{"compound": "C₇H₆N₄Te", "space_group": "P1̄, triclinic", "method": "rVV10", "remark": "doubtful: the cell isn't fully relaxed; without LO-TO splitting", "highest optical phonon frequency at Γ [cm⁻¹]": 3077}